ZrPbO4 (I-4m2) | AM05 (remark: doubtful: it includes the strain energy of another functional's geometry) | PbO2–ZrO2 mixing energy (I41/amd endmembers as reference): 23.75 meV/atom
ZrPb3O8 (C222) | HSE (remark: doubtful: the cell and its end members may not have kept one structure) | PbO2–ZrO2 mixing energy (I41/amd endmembers as reference): 16.68 meV/atom